We ran HSE06 on an In vacancy near the interface of pseudomorphic In0.5Ga0.5As on InP(001) (8.1 Å into the In0.5Ga0.5As from interface 1, at a site bonded to 4 As) (remark: one site in one model; one charge is only metastable; this method missed its lab check) and found that its transition level above valence band of In0.5Ga0.5As (-2/-3) is 0.58 eV, its transition level below conduction band of In0.5Ga0.5As (-2/-3) is -0.07 eV, its transition level above valence band of InP (-2/-3) is 1.05 eV and its transition level below conduction band of InP (-2/-3) is 0.27 eV.
We ran HSE06 on a vacancy on an O site with H incorporated, near the interface of Al2O3 on In0.5Ga0.5As(001) with As termination (2.8 Å into amorphous Al2O3 from interface 1, the upper As-terminated In0.5Ga0.5As(001) face against Al2O3) (remark: one site in one model; a metastable level; includes a wider rearrangement of the stack; this method missed its lab check) and found that its transition level above valence band of In0.5Ga0.5As (0/-1) is 0.09 eV.